Task: estimate the r2SCAN+rVV10 result for Sn$_3$Pt$_2$PdHf$_3$ in P3m1.
Answer: density 12.20 g/cm3, E$_{hull}$ (compound itself excluded from the hull) 1 meV per atom and cohesive energy 6.22 eV/atom

Q: What does r2SCAN give for RhAgS$_2$ in R3m?
A: The high-frequency dielectric constant is 14.51, the lowest zone-centre optical mode frequency is 19 1/cm and the max. Gamma-point phonon frequency (incl. LO/TO splitting) is 384 1/cm.

Task: estimate the r2SCAN result for GaRbCs$_2$F$_6$ in Fm$\bar{3}$m.
Answer: high-frequency dielectric constant 2.21, lowest zone-centre optical mode frequency 45 1/cm and max. Gamma-point phonon frequency (incl. LO/TO splitting) 532 1/cm

Task: estimate the r2SCAN+D4 result for antimony triiodide in P6$_3$/mmc.
Answer: magnetic moment per atom 0.0 μB/atom

Task: estimate the r2SCAN+rVV10 result for AgRb$_2$SbCl$_6$ in I4/m.
Answer: atomic volume 29 Å^3/atom

Task: estimate the r2SCAN result for Ca$_2$K$_8$Rb$_3$H$_7$ in I4/mmm.
Answer: atomic volume 41 Å^3/atom

Q: What does r2SCAN give for PbPtLa in P$\bar{6}$2m?
A: The atomic volume is 25 Å^3/atom.

Task: estimate the r2SCAN+rVV10 result for PtInGa in F-43m.
Answer: magnetic moment per atom 0.0 μB/atom